Sn5S2Se2Te in R3m, -1.2% biaxial strain in the (10-10) plane
functional: PET-OMat-S (machine-learned potential)
strain energy Es: -0.814 meV per atom
mean in-plane stress (negative in compression): -0.241 GPa

Ca2Cu3Sb in R-3m, No. 166
functional: r2SCAN meta-GGA
resistivity ρ at 300 K: 33.4 uOhm cm